[DFT (r2SCAN)] low-density a-InGaZnO4 (ρ = 5.24 g/cm³), O atom (bonded to 2 In and 1 Zn; 3.15 Å from the defect) at an O vacancy (charge 0; the missing O was bonded to 1 In and 2 Zn; nearest metals Zn at 1.6 Å, In at 1.8 Å, Zn at 2.1 Å, Zn at 3.8 Å and In at 4.0 Å) (remark: such values missed their lab check; a learned potential made the glass): ¹⁷O C_Q = 6.48 MHz, asymmetry parameter of the nuclear quadrupole interaction = 0.23